According to mBEEF, ordered Cd0.75Hg0.25Se [#221] (remark: doubtful: the cell and its end members may not have kept one structure) has an energy of mixing from CdSe and HgSe in the Fm-3m structure of 0.967 meV/atom.